DFT results

According to PBEsol on r²SCAN geometries, an added Al atom in hydrogenated amorphous silicon carbide with 42% H (SiC:H) (in charge state 0, mean value across supercells) (remark: not checked against measurements; the glass is a bond-switching model) has an activation barrier for moving 10 Å from the ground-state site of 2.59 eV.
At the HSE06 on r²SCAN geometries level, an extra Sn atom in amorphous AlN (charge +1, mean over cells) (remark: not checked against measurements; a learned potential made the glass; charge or spin leaves the guest in some cells) shows an activation barrier for moving 10 Å from the ground-state site of 4.57 eV.
According to HSE06 on r²SCAN geometries, an extra Ca atom in amorphous SiBCN with 8% H (charge 0, mean over cells) (remark: not checked against measurements; the glass is a bond-switching model; the guest binds to a flaw of the glass in some cells; a lower path may be missing) has an activation barrier for moving 10 Å from the ground-state site of 2.64 eV.
According to DD-PBE0 on r²SCAN geometries, an extra Li atom in amorphous WO3 (charge +1, mean over cells) (remark: not checked against measurements; a learned potential made the glass) has an activation barrier for moving 10 Å from the ground-state site of 0.97 eV.